Computed values

1. perovskite (BaTiO3)_8 containing 1 substitutional Cd at Ba positions, stress-free, space group Amm2: GGA-PBEsol (remark: not checked against measurements; functionals give different space groups) lowest optical phonon frequency at q = 0 (40-atom cell, no non-analytic correction) 30 cm-1, maximum optical phonon frequency at Γ (40-atom cell, LO–TO splitting neglected) 779 cm-1
2. anatase cell of 16 TiO2 units with 1 La and 1 P occupying Ti positions, minimum-energy configuration among those examined, symmetry P1, at zero applied stress: GGA-PBEsol (remark: not checked against measurements) lowest optical phonon frequency at q = 0 (48-atom cell, no non-analytic correction) 42 cm-1, maximum optical phonon frequency at Γ (48-atom cell, LO–TO splitting neglected) 1015 cm-1
3. perovskite-phase BaTiO3 with Sr occupying 4 of the Ba sites and Hf occupying 4 of the Ti sites in 8 formula units, P1, one SQS, σ_ij = 0: GGA-PBEsol (remark: not checked against measurements) lowest optical phonon frequency at q = 0 (40-atom cell, no non-analytic correction) 64 cm-1, maximum optical phonon frequency at Γ (40-atom cell, LO–TO splitting neglected) 845 cm-1
4. perovskite CaTiO3 with 2 K for Ca and 1 O vacancy in 8 formula units, lowest arrangement found, stress-free, space group Pm: GGA-PBEsol (remark: not checked against measurements) lowest optical phonon frequency at q = 0 (39-atom cell, no non-analytic correction) 44 cm-1, maximum optical phonon frequency at Γ (39-atom cell, LO–TO splitting neglected) 856 cm-1